Relaxed structures from a DFT study of the gas-phase silylation Ta(CH3O)5 + Si2H6 → Ta(CH3O)4(SiH3) + SiH3OCH3

They can include metastable forms and fragments. Learned potentials proposed many of the starting structures.

A free molecule (4 C, 15 H, 4 O, 1 Si and 1 Ta atoms, singlet), relaxed in ωB97X-D3(BJ):
25
pbc="F F F"
Ta 0.104 -0.47 -0.125
C -0.845 -1.125 2.728
H -1.491 -0.234 2.646
H -1.484 -2.021 2.809
H -0.241 -1.046 3.646
O 0.009 -1.236 1.615
C 2.834 -1.978 -0.992
H 3.511 -1.112 -1.083
H 3.227 -2.655 -0.214
H 2.815 -2.517 -1.954
O 1.546 -1.558 -0.655
C -2.223 -0.525 -2.137
H -2.651 0.317 -1.567
H -2.177 -0.251 -3.204
H -2.885 -1.402 -2.031
O -0.928 -0.836 -1.68
C -1.43 2.236 0.744
H -2.526 2.335 0.826
H -1.07 2.952 -0.015
H -0.979 2.504 1.715
O -1.095 0.925 0.386
Si 1.752 1.567 -0.338
H 1.839 2.311 0.957
H 1.231 2.557 -1.332
H 3.156 1.263 -0.745

The products' complex (5 C, 21 H, 5 O, 2 Si and 1 Ta atoms, singlet), relaxed in ωB97X-D3(BJ):
34
pbc="F F F"
Ta -0.486 -0.442 0.456
C -2.183 -1.411 -1.975
H -2.986 -2.16 -2.079
H -2.533 -0.461 -2.416
H -1.301 -1.752 -2.545
O -1.861 -1.243 -0.621
C 0.867 -2.425 2.578
H 1.87 -2.644 2.177
H 0.386 -3.369 2.88
H 0.972 -1.772 3.459
O 0.086 -1.792 1.599
C -1.844 1.771 2.347
H -0.927 2.318 2.623
H -2.525 2.453 1.811
H -2.343 1.426 3.267
O -1.532 0.67 1.539
C -1.142 2.249 -1.132
H -1.041 2.754 -2.101
H -0.734 2.894 -0.339
H -2.201 2.032 -0.928
O -0.428 1.016 -1.161
C 1.941 -1.779 -1.047
H 2.743 -1.36 -0.419
H 1.643 -2.764 -0.657
H 2.318 -1.904 -2.076
O 0.821 -0.917 -1.068
Si 1.565 1.071 1.317
H 1.475 1.251 2.809
H 1.588 2.473 0.783
H 2.953 0.552 1.101
Si 0.939 0.677 -2.208
H 2.307 0.89 -1.667
H 0.856 -0.275 -3.352
H 0.736 1.973 -2.96
